We ran HSE06 on TiNiCu2 [No. 129] and found that its lowest zone-center optical phonon frequency (negative if imaginary) is 90.42 cm-1.
When LaYGeN2O2 [P3m1] is calculated with SevenNet-0 (machine-learned potential), the lowest zone-center optical phonon frequency (negative if imaginary) is 69.82 cm-1.
We ran HSE06 on Ta2GaC [No. 166] and found that its lowest zone-center optical phonon frequency (negative if imaginary) is 109.3 cm-1.
When Mn4PdPtNi4 [No. 83] is calculated with LDA, the lowest zone-center optical phonon frequency (negative if imaginary) is 120.5 cm-1.
We ran WC on HfAu2 [No. 139] (pressure: 9 GPa) and found that its lowest zone-center optical phonon frequency (negative if imaginary) is 114.8 cm-1.
We ran PBEsol on Au4In [No. 87] and found that its lowest zone-center optical phonon frequency (negative if imaginary) is 57.47 cm-1.
We ran r2SCAN on Ni3Li3Ga2 [No. 47] and found that its lowest zone-center optical phonon frequency (negative if imaginary) is 127.8 cm-1.
When Nb6WPd [No. 139] is calculated with PBEsol, the lowest zone-center optical phonon frequency (negative if imaginary) is 116.8 cm-1.
When WCo2Zn [No. 123] is calculated with SevenNet-l3i5 (machine-learned potential) (remark: doubtful: it relaxed to a cell whose proportions differ from the given one's by over 8%), the lowest zone-center optical phonon frequency (negative if imaginary) is 94.53 cm-1.
We ran PBEsol on cubic perovskite strontium titanium oxide (+2.4% biaxial strain parallel to (111)) and found that its lowest zone-center optical phonon frequency (negative if imaginary) is -160.4 cm-1, its one-third of the trace of the high-frequency dielectric tensor is 6.394 and its long-wavelength index of refraction (isotropic average) is 2.529. In experiments on unstrained SrTiO3 (Pm-3m), the electronic permittivity is 6.2 (from n squared). In experiments on unstrained SrTiO3 (cubic perovskite, Pm-3m), the refractive index is 2.38 (at 633 nm, 298 K).
When Ag2InGaTe4 [I-42m] is calculated with PET-OMAD-S (machine-learned potential), the lowest zone-center optical phonon frequency (negative if imaginary) is 41.62 cm-1.
We ran PBEsol on ScAl6BP8 [No. 156] and found that its lowest zone-center optical phonon frequency (negative if imaginary) is -25.66 cm-1.
We ran PET-OMat-S (machine-learned potential) on NdNb2Al4 [No. 139] and found that its lowest zone-center optical phonon frequency (negative if imaginary) is 123.8 cm-1.
We ran MACE-MPA-0 (machine-learned potential) on MgMnCoPt [No. 216] and found that its lowest zone-center optical phonon frequency (negative if imaginary) is 159.7 cm-1.
We ran PET-MAD-S 1.6 (machine-learned potential) on Cu5Si [Amm2] and found that its lowest zone-center optical phonon frequency (negative if imaginary) is 92.80 cm-1.
We ran PET-OMAD-S (machine-learned potential) on Ba2InTe4 [No. 11] and found that its lowest zone-center optical phonon frequency (negative if imaginary) is 31.56 cm-1.
When Co2NiSn [No. 123] is calculated with PBEsol, the lowest zone-center optical phonon frequency (negative if imaginary) is 110.9 cm-1.
When C9H5F3MoO3 [No. 1] (pressure: 2 GPa) is calculated with PET-OMat-S+D3(BJ) (machine-learned potential), the lowest zone-center optical phonon frequency (negative if imaginary) is 42.95 cm-1.
We ran HSE06 on CaLaNi4As4 [No. 123] and found that its lowest zone-center optical phonon frequency (negative if imaginary) is 48.49 cm-1.
We ran SevenNet-l3i5 (machine-learned potential) on Ca2CuF8 [No. 12] and found that its lowest zone-center optical phonon frequency (negative if imaginary) is 76.74 cm-1.
When Rb6GaBAs4 [C2] is calculated with PET-MAD-S 1.6+D3(BJ) (machine-learned potential), the lowest zone-center optical phonon frequency (negative if imaginary) is 30.06 cm-1.
When Sr2CuWO6 (strontium copper tungstate) [No. 12] is calculated with SevenNet-l3i5 (machine-learned potential), the lowest zone-center optical phonon frequency (negative if imaginary) is 83.95 cm-1.
When C50H60N4S2 [No. 2] is calculated with r2SCAN+D3(BJ), the lowest zone-center optical phonon frequency (negative if imaginary) is 26.96 cm-1.
We ran PET-OMat-S (machine-learned potential) on ordered In0.75Ga0.125Al0.125N [No. 156] and found that its lowest zone-center optical phonon frequency (negative if imaginary) is 79.01 cm-1.